- orthorhombic AgInSnS₄ in Imma: r2SCAN+rVV10 heat of formation -0.57 eV atom⁻¹
- triclinic LaZr₁₅O₃₂ in P1: PBE0 heat of formation -3.53 eV atom⁻¹